DFT results

According to r2SCAN meta-GGA, Ga solute at the (10-12)[1-210] symmetrical tilt grain boundary in hcp Ru (Ru substitutional site, 1.3 Å off the boundary plane, 1 solute/0.69 nm²) (remark: this method missed its lab check) has an E_seg relative to a substitutional site in bulk Ru (negative if bound) of -0.26 eV.